Q: What does HSE06@PBE give for BaMg2Sb2 [P-3m1] (-1.6% biaxial strain in the (0001) plane)?
A: The calculated band gap is 1.38 eV.

Q: What does HSE06@PBE give for fluorite-type SiO2 [Fm-3m]?
A: The calculated band gap is 3.65 eV.
Experiment gives SiO2 (phase not stated) a band gap of 9.0 eV (300 K).

Task: estimate the GW (G0W0@PBE) result for AlBN2 [R3m, rhombohedral] (-3% equibiaxial strain in (11-20)).
Answer: calculated band gap 4.48 eV

Task: estimate the HSE06 result for pyrite-type magnesium ditelluride [Pa-3, cubic].
Answer: calculated band gap 1.75 eV

Q: What does PBE+D3(BJ) give for beta-tin [I4_1/amd, tetragonal] (+1% equibiaxial strain in (001))?
A: The calculated band gap is 0.00 eV.
Measurements on unstrained Sn (I41/amd) find a band gap of 0 eV (a metal, no gap).

Q: What does LDA give for TiSiC2 [P-4m2, tetragonal]?
A: The calculated band gap is 0.24 eV.

Task: estimate the LDA result for rock-salt sodium chloride [Fm-3m, cubic].
Answer: calculated band gap 5.16 eV
Experiment gives it a band gap of 8.97 eV.

Q: What does LDA give for Al2Ti [Immm, orthorhombic]?
A: The calculated band gap is 0.00 eV.

Q: What does PBEsol+D3 give for beta-cristobalite-type germanium dioxide [I-42d, tetragonal]?
A: The calculated band gap is 3.48 eV.
Measurements on GeO2 (amorphous) find an optical gap of 5.6 eV (absorption edge, fused glass).

Q: What does HSE06@PBE give for zinc silicon nitride [P3m1, trigonal] (under biaxial strain of +2% in the (0001) plane, other dimensions fixed)?
A: The calculated band gap is 2.02 eV.

Q: What does PBE give for La2C [R-3m, rhombohedral]?
A: The calculated band gap is 0.00 eV.

Q: What does PBEsol give for Ti2RuAl5 [P4/mmm, tetragonal] (at the lattice parameters of W2RuAl5)?
A: The calculated band gap is 0.00 eV.

Task: estimate the GW (G0W0@PBE) result for hexagonal gallium nitride (-2.25% equibiaxial strain in (0001)).
Answer: calculated band gap 3.23 eV
In the lab, unstrained GaN (hexagonal, P63mc) shows a band gap of 3.45 eV.

Task: estimate the PBE0@PBE result for K2NiF4-type barium orthostannate (3 GPa).
Answer: calculated band gap 5.33 eV

Task: estimate the HSE06@PBE result for Ga2AlP3 [P3m1, trigonal].
Answer: calculated band gap 2.25 eV

Q: What does PBE give for ScInGaN3 [P3m1] (+2.25% biaxial strain in the (0001) plane)?
A: The calculated band gap is 1.42 eV.